Calculated properties

compound, space group, case, theory, remark, result
regular O atom near the interface of amorphous SiO2 on β-Ga2O3(-201), -, "1.3 Å into the amorphous SiO2 from interface 2, total charge +1, reaction: among the atoms of O-H, a step that breaks Ga-O, Ga-O and O-H and forms O-H", HSE06 + transition-state theory with a kT/h prefactor, one path at one site in one model; a more direct path may be much lower; not checked against measurements, log10 of the zero-point-corrected forward rate per second (at 125 °C) 5.1; log10 of the zero-point-corrected forward rate per second (at 400 °C) 8.5
migration of the H atom deeper into C54-type TiSi2 at its Si-terminated (111) surface, -, "axes a < b < c, the most weakly bound atom of an adsorbed layer of 10.3 H atoms/nm² (7 per cell), with the others left on the surface, from its most stable site up to 2.15 Å deep to that 2.15 to 4.3 Å deep, no tunneling", rev-vdW-DF2 + harmonic transition-state theory, "not checked against measurements; the clean surface is partly reconstructed; the shallow and deep sites lie at nearly one depth; the layer reconstructs the surface, and other reconstructions may be lower", log10 of the rate constant in s⁻¹ (200 °C) 12.6; log10 of the rate constant in s⁻¹ (300 °C) 12.7; log10 of the rate constant in s⁻¹ (400 °C) 12.7
layered hexagonal (held flat) AlN with Zn on 12.5% of the cation sites and Zr on 12.5% of the cation sites, -, "stress-free, one quasi-random Al36Zn6Zr6N48 cell", DFT (LDA), not checked against measurements, lattice constant a 3.347 Å; lattice constant c 4.266 Å
"Sb-substituted Pbca Hf0.5Zr0.5O2 (antipolar orthorhombic), Sb/(all cations) = 12.5%, compensating O vacancy site fraction = 3.12%", -, "unstressed, disorder represented by a single Hf14Zr14Sb4O62 quasirandom cell", r2SCAN+rVV10, -, volume per cation site 34.03 Å³
amorphous InGaZnO4, -, "Ga atom (bonded to 4 O; 3.73 Å from the defect) at an O vacancy holding one H (charge +1; as H on metal; the missing O was bonded to 3 In and 1 Zn; nearest metals Zn at 1.8 Å, In at 2.2 Å, In at 2.3 Å, In at 2.5 Å and Zn at 3.0 Å)", LAK on r2SCAN geometries, such values missed their lab check; a learned potential made the glass, quadrupole coupling C_Q of ⁷¹Ga 11.7 MHz
Si0.5Ge0.5(100)-(2×1) slab with one Cl adsorbed on each atom of the surface dimers, -, "reaction Cl* + Si2H6 → SiH3* + SiH3Cl, 1.22 nm² supercell, gas pressure 10 Pa", transition-state theory on rev-vdW-DF2//r2SCAN+rVV10, "this method missed its lab check on sticking probabilities; a lower, reacted state exists; one random arrangement of the alloy; with estimated vibrations", log10 of the rate constant of the reaction from the adsorbed state in s⁻¹ (250 °C) -4.4
Cu(111) (clean surface), -, "reaction HfCl4 → HfCl3* + Cl* at a full inhibitor layer of pyrrole (bound by pyrrole → C4H4N* + ½ H2; 4.0 per nm²), in-plane cell area 1.48 nm²", rev-vdW-DF2//r2SCAN+rVV10, "not checked against measurements; the inhibitors move aside, over an unknown barrier", reaction energy (from the separated reactants to the adsorbed products) -0.78 eV
aqueous-phase deprotonation step [Cu(C3H2O4)(H2O)3] → [Cu(C3H2O4)(OH)(H2O)2]⁻ + H⁺, -, "ligand, in any protonation state: malonate", PBE0-D3(BJ)/SMD//B3LYP-D4 with no outer waters and a literature proton hydration energy, the same calculation in ωB97M-V/SMD missed its lab check; the method's mean absolute error on like measurements is 4.1 log units, pKa at 25 °C 9.9
the reaction SiF* + H* → HF* + Si* on W(110), -, -, harmonic transition-state theory on RPBE//rev-vdW-DF2, "a lower path, on which other bonds change too, may exist", "log10 of the forward rate constant in s⁻¹ (200 °C, per site at unit coverages) -13.7; log10 of the forward rate constant in s⁻¹ (300 °C, per site at unit coverages) -8.9; log10 of the forward rate constant in s⁻¹ (400 °C, per site at unit coverages) -5.5; log10 of the backward rate constant in s⁻¹ (300 °C, per site at unit coverages) 7.5"
wurtzite GaN with Gd on 16.7% of the cation sites, -, "(0001) film at +1% biaxial strain, one quasi-random Ga40Gd8N48 cell", DFT (LDA), the same calculation in HSE06 missed its lab check; 4f levels left out, calculated band gap (counting any defect levels) 1.9 eV
AlH2Cl adsorbed on Al-terminated θ-CuAl2(001), -, -, r2SCAN+rVV10//rev-vdW-DF2, the same calculation in rev-vdW-DF2 missed its lab check, "adsorption energy (negative if bound) -2.08 eV; formation energy (against Al(s), HCl(g) and H2(g)) -2.18 eV"
HF on an a-Al2O3 surface with an OH density of 7.2 nm⁻², -, "adsorbed as the whole molecule, 0.90 per square nanometre", rev-vdW-DF2//r2SCAN+rVV10, "not checked against measurements; one small patch, and a learned potential made the glass; the surface is metastable, as it has a lower form; at best metastable, as a reacted form is lower in r2SCAN+rVV10", adsorption energy (negative if bound) -0.89 eV
TS of WF6(g) + Si(OH)(NH2)3(g) → W(OSi(NH2)3)F5(g) + HF(g), -, singlet path; second reactant: a molecular model of a silanol on nitride; surface modeled: silicon nitride, ωB97X-D3(BJ), -, H-F distance (forming bond) 1.07 Å; H-F Mayer bond order (forming bond) 0.60
the gas-phase ion-pair formation e⁻ + FeMe → Fe⁺ + CH3⁻ + e⁻, -, -, r2SCAN-D4//ωB97X-D3(BJ), not checked against measurements; a ground state's spin is unsure, thermochemical threshold energy at 0 K 9.98 eV
the aqueous cleavage of the Si-N bond of Si(NH2)3-NHSiH3 (a cluster model of silicon nitride) by two HF, -, "3 further explicit waters, etchant at 1 mol/L, its parts already together, associative path", r2SCAN-D4/SMD//B3LYP-D4, "this method missed its lab check; the change with temperature is unreliable; probably overstates the barrier, as another protonated group would leave first; ωB97M-V's Si-N barriers are far below those from measured etch rates", "log10 of the Eyring rate per bond in s⁻¹ (80 °C, 1 mol/L of preassociated etchant) 6.0"
"Hf0.5Zr0.5O2:Er (Pca2₁, 6.25% cation-site substitution, 1.56% of O sites vacant for charge balance)", -, "(001) film, equibiaxial strain 0%, one SQS realization, cell contents Hf15Zr15Er2O63", r2SCAN+rVV10, -, volume per cation site 33.83 Å³; mean polar displacement of the anions from their fluorite sites 0.272 Å; mean in-plane stress (positive if tensile) 0.0 GPa
"cleavage of hydrogen from surface-bound COOH, with CO2 and H both staying adsorbed, on TaSi2(10-12) terminated by silicon", -, -, RPBE//rev-vdW-DF2, -, activation barrier from the adsorbed reactant 0.76 eV
the gas-phase ion-pair formation e⁻ + GaF3(OMe2) → GaF2(OMe2)⁺ + F⁻ + e⁻, -, -, r2SCAN-D4//ωB97X-D3(BJ), not checked against measurements, thermochemical threshold energy at 0 K 9.36 eV
gaseous VO(OH), -, name: hydroxooxovanadium, ωB97M-V without VV10//ωB97X-D3(BJ), -, dipole moment 2.83 D
1T-HfS2, P-3m1, Sn_Hf, G0W0 from r2SCAN + r2SCAN+rVV10 relaxation energies, a charge may not be stable; not converged with the cell's size; not checked against measurements, transition level above valence band (0/-1) 1.65 eV
gas-phase reaction MoOBr4 → MoOBr3 + Br, -, -, CCSD(T)//PBE0-D3(BJ), not checked against measurements, reaction enthalpy at 298 K 128.0 kJ/mol
beta-Ga2O3, C2/m, "C_i, charge +2, atom: Ga with 3 O at 1.81 to 1.85 Å and 1 C at 1.96 Å, 2.0 Å from the defect", PBEsol ΔSCF on r2SCAN geometries, "such values missed their lab check, which had only other elements", core-level Ga 2p binding-energy shift (relative to the same site in the perfect crystal) 0.62 eV; core-level Ga 2p binding-energy shift (relative to the mean over Ga's sites in the perfect crystal) 0.69 eV
complex of one oxygen vacancy and 2 fluorine atoms near the a-Al2O3/a-InGaZn4O7 interface, -, "2.2 Å deep in a-InGaZn4O7, measured from interface 1", HISS, one site in one model; a lower structure may be missing; not checked against measurements, binding energy (positive if bound) relative to 2 free F atoms (Fermi level at the VBM of amorphous InGaZn4O7) 4.54 eV; binding energy (positive if bound) relative to 2 free F atoms (Fermi level at mid-gap of amorphous InGaZn4O7) 7.94 eV
non-crystalline Si3N4 with 4.3 surface NH2 and 4.3 surface NH per square nanometer, -, "reaction [CH3O3S]* + HfCl4 → Cl* + [CH3O3S]HfCl3 at a full inhibitor layer of methanesulfonic acid (bound by MeSO3H + NH2* → CH3SO3* + NH3; 3.4 per nm²), in-plane cell area 1.16 nm²", HSE06-D3(BJ)//r2SCAN+rVV10, not checked against measurements; its edge-sharing tetrahedra may be unusually reactive; one patch of a glass that a learned potential made; the slab has a lower form, reaction energy (from the separated reactants to the adsorbed products) -0.64 eV; reaction energy (from the separated reactants to the separated products) 0.46 eV
α-cristobalite SiO2(101) with 4.9 single silanols per nm², -, "Hf atom (in C12H15HfS; bonded to 10 C and S, and to O of the surface) of the adsorbed product of the step O-Hf(MeCp)2(OMe)* + H2S → O-Hf(MeCp)2(SH)* + MeOH (earlier: Hf(MeCp)2Me(OMe) binds at O-H and loses Me as CH4), coverage 0.61 per nm²", PBEsol ΔSCF on r2SCAN+rVV10 geometries, "its lab check passed, but had no case like this; its calibration, in a metal, may not carry over; the product may have lower forms; less sure for a transition metal in a compound", "core-level Hf 4f7/2 binding energy (from the vacuum level of the adsorbate-free surface, calibrated to one measured line) 21.44 eV"
the gas-phase dissociative ionization e⁻ + MeSO3H → SO2(OH) + CH3⁺ + 2 e⁻, -, parent molecule: methanesulfonic acid, ωB97M-V//ωB97X-D3(BJ), not checked against measurements, thermochemical threshold energy at 0 K 13.05 eV
gas-phase dissociative ionization e⁻ + Al(NMe2)2 → Al(NMe2)⁺ + NMe2 + 2 e⁻, -, -, ωB97M-V//ωB97X-D3(BJ), "not checked against measurements; unsure, as CCSD(T) disagrees", thermochemical threshold energy at 0 K 9.50 eV
Pd, Fm-3m, "S migration by the interstitial mechanism, under 1 bar each of H2S and H2, as if the solution stayed dilute and no compound formed", r2SCAN + harmonic transition-state theory, "not checked against measurements; run without spin, though r2SCAN would give the crystal moments", log10 of the permeability in atoms/(m s) (100 °C) 0.6; log10 of the permeability in atoms/(m s) (400 °C) 9.2; log10 of the permeability in atoms/(m s) (800 °C) 13.2
"HfO2:Pb (Pca2₁, 9.38% cation-site substitution, 4.69% of O sites vacant for charge balance)", -, "zero stress, single Hf29Pb3O61 SQS, lowest-energy unconstrained switching path found, 32 f.u. reversed", HSE06 on r2SCAN+rVV10 geometries, -, calculated band gap (at the transition state) 3.9 eV
"ZnO (wurtzite), Li content 25% and Al content 25% of cation sites", -, "0 GPa, Zn24Li12Al12O48 quasirandom supercell, single configuration, one polar domain", DFT-r2SCAN, not checked against measurements, elastic constant C11 174 GPa; elastic constant C12 84 GPa; elastic constant C13 77 GPa; elastic constant C33 178 GPa; elastic constant C44 44 GPa
gaseous InH2(NHtBu), -, name: (tert-butylamido)dihydridoindium, binary-encounter-Bethe (BEB) theory on Hartree-Fock orbitals with an ωB97M-V threshold, not checked against measurements, peak total electron-impact ionization cross section 17.8 Å²; electron energy at the peak of the ionization cross section 76 eV
GaN, -, "H_i–Sc_Ga pair, charge state +1, Cs symmetry", HSE06 at r2SCAN's lattice, -, bond length H-N (at the defect) 1.023 Å; distance H···N (to the nearest acceptor that the defect's H faces) 2.229 Å